Within HSE06, W incorporated on the Ge sublattice in stannite copper zinc germanium sulfide (1 out of 4) is found to have a computed largest energy gap near the Fermi level of 0.960 eV, a computed gap between the highest occupied and lowest unoccupied levels of 0.960 eV and a M_tot per cell of 2 Bohr magnetons. Experimentally, undoped Cu2ZnGeS4 (stannite, I-42m) has a band gap of 2.25 eV (300 K, direct).

Se incorporated on the S sublattice (next to 1 Cu and 2 Pt) in lisiguangite (BiPtCuS3) (1 out of 24) was studied in HSE06 (remark: doubtful: the cell isn't fully relaxed), where its computed largest energy gap near the Fermi level equals 1.431 eV and its computed gap between the highest occupied and lowest unoccupied levels equals 1.431 eV.

P incorporated on the Te sublattice in PbCs2Te2 (C2/c, #15) (1 out of 12) was studied in HSE06, where its computed largest energy gap near the Fermi level equals 1.312 eV, its computed gap between the highest occupied and lowest unoccupied levels equals 0.632 eV, its M_tot per cell equals 1 Bohr magnetons and its largest local magnetic moment (spin contribution) equals 0.225 Bohr magnetons.

A neutral Se vacancy in ordered Cd0.75Zn0.25Se (P-43m, #215) (32-atom supercell) was studied in DD-RSH-CAM, where its computed largest energy gap near the Fermi level equals 2.326 eV and its computed gap between the highest occupied and lowest unoccupied levels equals 2.326 eV.

Within DSH, a neutral Mn self-interstitial in SrB2MnO6 (R-3, #148) (40-atom supercell) (remark: doubtful) is found to have a computed largest energy gap near the Fermi level of 2.967 eV.

Cd substituting for Zn (site 1 of 2) in Sr2Zn2As3 (C2/m) (1 in 12) was studied in HSE06, where its computed largest energy gap near the Fermi level equals 0.674 eV and its computed gap between the highest occupied and lowest unoccupied levels equals 0.674 eV.

Ga incorporated on the Nb sublattice in zeta-niobium pentoxide (1 out of 8) was studied in HSE06, where its computed largest energy gap near the Fermi level equals 2.337 eV, its computed gap between the highest occupied and lowest unoccupied levels equals 2.337 eV, its M_tot per cell equals 2 Bohr magnetons and its largest local magnetic moment (spin contribution) equals 0.832 Bohr magnetons. Experiment gives Nb2O5 (phase not stated) a band gap of 3.4 eV (n-type).

PtSn4S9Se (P3m1, #156) was studied in HSE06+D3(BJ), where its computed largest energy gap near the Fermi level equals 1.524 eV and its computed gap between the highest occupied and lowest unoccupied levels equals 1.524 eV.